DFT results

Ni7O10 (P2/m), temperature: 300
functional: Boltzmann equation in r2SCAN+U
remark: without scattering by spins
mean lattice thermal conductivity at 300 K by the Boltzmann equation in r2SCAN+U: 17.49 W/(m K)
lattice thermal conductivity in r2SCAN+U at 300 K in the worst direction: 8.21 W/(m K)
ratio of the lattice thermal conductivity in r2SCAN+U at 300 K in the best direction to that in the worst: 3.9

BiMgSrH (P4/nmm)
functional: r2SCAN
remark: with a line 100% as strong at 701 cm⁻¹
strongest infrared line: 762 cm⁻¹